Calculated properties

Within r²SCAN, AgAu3Rb3 [Imm2] is found to have a width of the hyperbolic range of photon energy of 1.12 eV, a chroma C* of 10, a lightness L* of 70, a redness a* of 2, a yellowness b* of 10 and a least plasma energy over polarisations of 1.73 eV.

Within r2SCAN+rVV10, CuMo2N4Na [R-3m] is found to have a width of the hyperbolic range of photon energy of 0.35 eV, a chroma C* of 9, a lightness L* of 59, a redness a* of 7, a yellowness b* of -5 and a least plasma energy over polarisations of 0.88 eV.

NiCu3Ga4Al4 [R3m] was studied in r²SCAN, where its width of the hyperbolic range of photon energy equals 0.00 eV, its chroma C* equals 4, its lightness L* equals 83, its redness a* equals 4, its yellowness b* equals 0.0 and its least plasma energy over polarisations equals 4.49 eV.

Within r²SCAN, 4Hb-TaS2 [P63/mmc] is found to have a width of the hyperbolic range of photon energy of 0.39 eV, a chroma C* of 6, a lightness L* of 56, a redness a* of 2, a yellowness b* of 6 and a least plasma energy over polarisations of 1.07 eV.

Within r2SCAN+D4, hexagonal Sb2Te is found to have a width of the hyperbolic range of photon energy of 0.00 eV, a chroma C* of 0.0, a lightness L* of 94, a redness a* of 0.00, a yellowness b* of 0.0 and a share of sunlight that a flat surface absorbs of 17 %.

Within r2SCAN+rVV10, LiY2MgSn2Bi2 [P-4m2] is found to have a width of the hyperbolic range of photon energy of 0.25 eV, a chroma C* of 5, a lightness L* of 71, a redness a* of 4, a yellowness b* of -4 and a least plasma energy over polarisations of 1.00 eV.

CaGe4Li3Mg [Amm2] was studied in r²SCAN, where its width of the hyperbolic range of photon energy equals 0.84 eV, its chroma C* equals 9, its lightness L* equals 88, its redness a* equals -2, its yellowness b* equals 9 and its least plasma energy over polarisations equals 1.84 eV.

Within r²SCAN, CaYP2 [R-3m] is found to have a width of the hyperbolic range of photon energy of 0.00 eV, a chroma C* of 13, a lightness L* of 60, a redness a* of 8, a yellowness b* of 10 and a least plasma energy over polarisations of 2.74 eV.

CuGe2HgLi4 [P-4m2] was studied in r2SCAN+rVV10, where its width of the hyperbolic range of photon energy equals 0.00 eV, its chroma C* equals 12, its lightness L* equals 63, its redness a* equals -1, its yellowness b* equals -12 and its least plasma energy over polarisations equals 5.30 eV.

BLi2 [Cmcm] was studied in r²SCAN, where its width of the hyperbolic range of photon energy equals 0.04 eV, its chroma C* equals 2, its lightness L* equals 77, its redness a* equals -1, its yellowness b* equals -2 and its least plasma energy over polarisations equals 1.84 eV.

Within r²SCAN, Ho5Al4 [P63/mcm] is found to have a width of the hyperbolic range of photon energy of 0.00 eV, a chroma C* of 12, a lightness L* of 80, a redness a* of 3, a yellowness b* of 12 and a least plasma energy over polarisations of 1.64 eV.

Within r²SCAN, AgBa [Cmcm] is found to have a width of the hyperbolic range of photon energy of 0.00 eV, a chroma C* of 7, a lightness L* of 76, a redness a* of 1, a yellowness b* of 7 and a least plasma energy over polarisations of 2.99 eV.